DFT results

cubic magnesium platinum silicide MgPtSi (F-43m) (wavelength: 633, thickness: 10) was studied in PBEsol, for the best-conducting or the mean polarisation (remark: above a zero of ε1 at 2.85 eV that is too damped to count), where its lowest plasmon energy ħω_p (highest-conductivity or averaged polarization) equals 16.58 eV.
Within r²SCAN, for the best-conducting or the mean polarisation, SeIBr2 (Imm2) (wavelength: 633, thickness: 10) is found to have a lowest plasmon energy ħω_p (highest-conductivity or averaged polarization) of 4.01 eV and a threshold energy for interband transitions to give ε″ = 1 (most conductive or averaged polarisation) of 2.44 eV.
Within r²SCAN+rVV10, for the best-conducting or the mean polarisation, CaCdSb2 (P4/nmm) (wavelength: 633, thickness: 10) is found to have a lowest plasmon energy ħω_p (highest-conductivity or averaged polarization) of 13.89 eV.
LiHgI (Cmcm) was studied in r²SCAN+rVV10, for the best-conducting or the mean polarisation, where its lowest plasmon energy ħω_p (highest-conductivity or averaged polarization) equals 1.02 eV.
Within r²SCAN, for the best-conducting or the mean polarisation, cubic intermetallic NaLi2Au (Fm-3m) is found to have a lowest plasmon energy ħω_p (highest-conductivity or averaged polarization) of 3.72 eV.
tetragonal intermetallic RbRh2Bi2 (I4/mmm) was studied in r²SCAN+rVV10, for the best-conducting or the mean polarisation, where its lowest plasmon energy ħω_p (highest-conductivity or averaged polarization) equals 10.08 eV.
Within r²SCAN, for the best-conducting or the mean polarisation, BaMg4B5 (P4/mmm) (remark: above a zero of ε1 at 5.47 eV that is too damped to count) is found to have a lowest plasmon energy ħω_p (highest-conductivity or averaged polarization) of 13.34 eV.
ThRu2 (Fd-3m) was studied in r²SCAN, for the best-conducting or the mean polarisation (remark: above a zero of ε1 at 0.32 eV that is too damped to count), where its lowest plasmon energy ħω_p (highest-conductivity or averaged polarization) equals 11.01 eV.
Sr2Pd2GeP (P-6m2) was studied in r²SCAN+rVV10, for the best-conducting or the mean polarisation, where its lowest plasmon energy ħω_p (highest-conductivity or averaged polarization) equals 3.53 eV.
rhombohedral indium nitride In13N3 (R3m) (wavelength: 633, thickness: 10) was studied in r²SCAN+rVV10, for the best-conducting or the mean polarisation, where its lowest plasmon energy ħω_p (highest-conductivity or averaged polarization) equals 12.77 eV.
Within PBEsol, for the best-conducting or the mean polarisation, hexagonal intermetallic YAl2 (P6_3/mmc) (wavelength: 633, thickness: 10) is found to have a lowest plasmon energy ħω_p (highest-conductivity or averaged polarization) of 14.02 eV.
tetragonal intermetallic LiAuIn4 (I4/mcm) was studied in r²SCAN, for the best-conducting or the mean polarisation, where its lowest plasmon energy ħω_p (highest-conductivity or averaged polarization) equals 10.81 eV.